Computed values

thermal ALD of nickel films on Ni(111) from Ni(CH2CHCH2)2, with HCOOH as the second reactant, doses: 10 Pa for 2 s then 100 Pa for 10 s, with 5 s purges / a mean-field microkinetic model on rev-vdW-DF2 (worse than guessing on published processes) (remark: this model missed its lab check; may miss an oxide, with no Hubbard U; the model has no sink for the precursor's carbon, so any that stays limits growth; by-products leave only because the model's crowding weakens their binding; unlimited, CVD-like growth from an endless supply of gas, with solid C favoured) / net areal density of Ni atoms added per cycle at 300 °C: 3.6 atoms/nm² / net areal density of Ni atoms added per cycle at 400 °C: 10 atoms/nm²
thermal ALD process Ni(CH2CHCH2)2 → SiH2Cl2 for NiSi on NiSi(010) with mixed Ni/Si termination, axes b < a < c, doses: 10 Pa for 2 s then 100 Pa for 10 s, with 5 s purges / a mean-field microkinetic model on RPBE//rev-vdW-DF2 (worse than guessing on published processes) (remark: this model missed its lab check; growth from the precursor alone may be false; the precursor already loosens a ligand as it lands; the model has no sink for the precursor's carbon, so any that stays limits growth; saturation is unsure, as dense layers rebuild the surface; self-limited growth, off the film's composition, with solid C favoured; the precursor alone deposits more if its residues can form a compound) / net areal density of Ni atoms added per cycle at 200 °C: 0.64 atoms/nm² / net areal density of Si atoms added per cycle at 200 °C: 0.00 atoms/nm²